DFT results

| crystal | space group | method | remark | ΔH<sub>mix</sub> relative to Li<sub>4</sub>Ag<sub>3</sub> (I4/mmm) and Zn<sub>4</sub>Ag<sub>3</sub> (I4/mmm) [meV per atom] |
|---|---|---|---|---|
| Li3Zn5Ag6 | Amm2 | vdW-DF3-opt1 | doubtful: it includes the strain energy of another functional's geometry | -51.51 |